Computed values

Compound; Symmetry; experiment; Method; Modulus of rigidity (G) [GPa]; Elastic modulus [GPa]
CuMgO8S2; P21/c, monoclinic; -; r2SCAN+U; 44; 109
InLaNi5; P63/mmc, hexagonal; -; r2SCAN; 49; 131
rhombohedral C60 polymer (C); R-3m; C (diamond, Fd-3m): shear modulus 535 GPa (Voigt-Reuss-Hill average), Young's modulus 1141 GPa (indenter tip); r2SCAN+rVV10; 41; 98
Al4CoFe3; P4/mmm, tetragonal; -; r2SCAN; 99; 243
MnS6Ti2; C2/m, monoclinic; -; r2SCAN; 17; 41
AgIn2SbTe2; I-4m2, tetragonal; -; r2SCAN; 16; 43
MgNiO8P2Sr; P-1, triclinic; -; r2SCAN+U; 45; 114
Cu2FeNa3O6; C2/m, monoclinic; -; r2SCAN+U; 58; 144
Sr2IrO4; I41/acd; -; r2SCAN; 54; 143
ordered CdTe0.2S0.8; I-4, tetragonal; -; r2SCAN+rVV10; 16; 43
N2OTiZn2; Cmc21, orthorhombic; -; r2SCAN; 55; 148
Ge2Zr; Cmcm, orthorhombic; -; PBEsol; 80; 197